DFT results

Calculations on HCN on the (111) surface of copper with rev-vdW-DF2 yield a shortest N-Cu distance (adsorbate N, surface Cu) of 1.95 Å, an internal C-H bond length of the adsorbate of 1.07 Å and an internal C-N bond length of the adsorbate of 1.16 Å.